{"compound": "AlTiN2", "space_group": "I4_1/amd", "system": "interstitial I, ground-state site, I displaces host N from its site, NN shell 3 Al/3 Ti/11 N, ejected N off the lattice, I supplied by HI, H2 released", "method": "r2SCAN", "remark": "not checked against measurements; the small cell strains the interstitial, raising its energy", "solution energy without ZPE correction [eV]": 14.66, "dissolution energy including zero-point vibrational energy [eV]": 14.70}
{"compound": "the reaction CH3CH2I* → C2H5* + I* on Rh(111) precovered with 1.3 hfac per nm²", "system": "1.57 nm² cell, hfac: hexafluoroacetylacetonate", "method": "optB88-vdW//rev-vdW-DF2", "remark": "the same calculation in rev-vdW-DF2 missed its lab check on clean surfaces' barriers; further bonds break past the saddle", "forward barrier Ea,fwd, referenced to the adsorbed reactant [eV]": 0.32, "reverse activation barrier from the separately adsorbed products [eV]": 1.51}
{"compound": "non-crystalline LaAlO3", "system": "reaction Al-O + HCl → Al-Cl + H-O of one molecule with one Al-O bond, local environment of one typical 1.73 Å bond: 4 O around the attacked Al, 2 Al and 2 La around the departing O, with angles of 84°, 118° and 131° to the bond at the latter", "method": "PBE0-D3(BJ) on r²SCAN+rVV10 geometries", "remark": "a learned potential made the glass", "calculated zone-center band gap of the bare supercell before adding the molecule [eV]": 5.87}
{"compound": "aluminum nitride", "system": "complex formed by Zn replacing Al and a N vacancy, spin state with total moment 1 μB for defect charge +1 and 0 μB for defect charge 0", "method": "DD-r²SCAN", "remark": "from an extrapolated curve; such barriers missed their lab check, and real ones can be far lower", "classical barrier to hole trapping by the defect in charge state 0, from configuration-coordinate curves [eV]": 0.27}